[r²SCAN on r²SCAN+rVV10 geometries] β-Si3N4(0001) surface with 6.0 NH2 and 6.0 NH groups per nm², surface N atom (bonded to 2 Si, and to Hf of the adsorbate; 1.5 Å below the adsorbate-free surface's top heavy atom) beside the adsorbed product of the step Hf-N-H* + BCl3 → Hf-N-BCl2* + HCl (earlier: HfCl4 binds at N-H and loses Cl as HCl, then NH3 replaces the grafted group's Cl with NH2, releasing HCl (three times)), coverage 0.67 per nm² (remark: the product may have lower forms): N Bader charge (ground state) = -2.17 e, Bader charge on core-ionised N, counting the hole's positive charge = -1.64 e